At the DFT-r2SCAN level, Y3Pd3Al8 (C2/m) shows an ε′(633 nm) of -3.6 and an absorptive part ε_2 of the complex permittivity for 633 nm light of 22. At the DFT-r2SCAN level, LaYNiCu (Amm2) shows an ε′(633 nm) of -3.4 and an absorptive part ε_2 of the complex permittivity for 633 nm light of 18.